{"compound": "SiC", "space_group": "#216", "system": "1/2[1-10](111) slip, shuffle set, n = 2×10²⁰ cm⁻³", "method": "PBEsol on r2SCAN geometries", "remark": "not checked against measurements", "unstable stacking energy, atoms relaxed laterally as well as along the fault normal [mJ/m²]": 3344}
{"compound": "Ag", "space_group": "#225", "system": "1/2[1-10](111) slip", "method": "LDA on r2SCAN geometries", "remark": "not checked against measurements", "unstable stacking fault energy γ_usf with relaxation only normal to the slip plane [mJ/m²]": 396}
{"compound": "NiAl", "space_group": "#221", "system": "slip along [001] on the (100) plane", "method": "LDA on r2SCAN geometries", "remark": "not checked against measurements", "unstable stacking fault energy γ_usf with relaxation only normal to the slip plane [mJ/m²]": 1561}
{"compound": "Ag₃Sn", "space_group": "#59", "system": "slip along [001] on the (010) plane, slip between neighbouring atomic layers 2.40 Å apart, cell setting with b < c < a", "method": "RPBE on r2SCAN geometries", "remark": "not checked against measurements", "unstable stacking fault energy γ_usf with relaxation only normal to the slip plane [mJ/m²]": 403}
{"compound": "AlSb", "space_group": "#216", "system": "1/6[11-2](111) slip, glide-set plane, n-type with a carrier density of 2×10²⁰ cm^-3", "method": "LDA on r2SCAN geometries", "remark": "not checked against measurements", "unstable stacking fault energy γ_usf with relaxation only normal to the slip plane [mJ/m²]": 1123, "generalised stacking fault energy at complete slip, with relaxation restricted to the normal direction [mJ/m²]": 22.0}
{"compound": "AlN", "space_group": "#186", "system": "1/3[2-1-10](0001) slip, shuffle set", "method": "r2SCAN", "remark": "not checked against measurements", "unstable stacking energy, atoms relaxed laterally as well as along the fault normal [mJ/m²]": 2752, "normalised shear displacement at the peak of the γ-line, relaxed laterally and along the normal": 0.5}
{"compound": "MoSi₂", "space_group": "#139", "system": "slip along [100] on the (011) plane, glide-plane interlayer distance 0.98 Å, biaxially compressed by 2% parallel to the slip plane", "method": "LDA on r2SCAN geometries", "remark": "not checked against measurements", "unstable stacking fault energy γ_usf with relaxation only normal to the slip plane [mJ/m²]": 2236}
{"compound": "C", "space_group": "#227", "system": "1/2[1-10](111) slip, shuffle set, p = 2×10²⁰ cm⁻³", "method": "LDA on r2SCAN geometries", "remark": "not checked against measurements", "unstable stacking fault energy γ_usf with relaxation only normal to the slip plane [mJ/m²]": 9986}
{"compound": "Si", "space_group": "Fd-3m", "system": "slip by 1/2[1-10] on (111), in the shuffle set, with 2×10²⁰ free holes per cm³", "method": "r2SCAN", "remark": "not checked against measurements", "unstable stacking fault energy γ_usf with relaxation only normal to the slip plane [mJ/m²]": 1819, "fraction of the full slip at which the generalized stacking fault energy peaks, relaxed only along the normal": 0.5, "ideal shear strength (atoms relaxed only normal to the slip plane) [GPa]": 16.28}
{"compound": "Mo", "space_group": "Im-3m", "system": "slip by 1/2[1-11] on (110)", "method": "r2SCAN", "remark": "not checked against measurements", "unstable stacking fault energy γ_usf with relaxation only normal to the slip plane [mJ/m²]": 1555, "fraction of the full slip at which the generalized stacking fault energy peaks, relaxed only along the normal": 0.5, "ideal shear strength (atoms relaxed only normal to the slip plane) [GPa]": 19.17}
{"compound": "CaF₂", "space_group": "#225", "system": "1/2[1-10](111) slip, slip plane in the smaller of the interplanar spacings, 0.79 Å", "method": "HSE06 on r2SCAN geometries", "remark": "not checked against measurements; the crystal is soft or unstable, so it depends on the cell's height", "unstable stacking fault energy γ_usf with relaxation only normal to the slip plane [mJ/m²]": 2264}
{"compound": "InSb", "space_group": "#216", "system": "1/2[1-10](111) slip, shuffle-set slip, εzz = +3% (z along the slip-plane normal), with the work term for the corresponding constant stress", "method": "PBEsol on r2SCAN geometries", "remark": "not checked against measurements", "unstable stacking fault energy γ_usf with relaxation only normal to the slip plane [mJ/m²]": 632}